DFT results

formula; space group; system; theory; density of states within about 0.4 eV of the Fermi level [states/eV per atom]
Y3RhZn2; P4/mmm; neutral Zn-on-Y antisite (14-fold site), supercell of 24 atoms; LDA; 0.711